First-principles data

1. SiGe (F-43m) with V on 1.56% of the Si sites (3.7×10²⁰ cm⁻³), ordered alloy, periodic array of neutral dopants, at the undoped r2SCAN lattice, no spin-orbit coupling: LAK on r2SCAN geometries (remark: not checked against measurements) first moment of the majority-spin V d-derived conduction-band level, measured from the VBM 1.51 eV, Ed,min − EV for the majority-spin V d level in the conduction band 1.22 eV, majority-spin V d band top in the conduction band, referenced to the valence band maximum 1.85 eV, filling of the majority-spin vanadium d level in the conduction band 0.0 %, vanadium share of the majority-spin V d band in the conduction band 44 %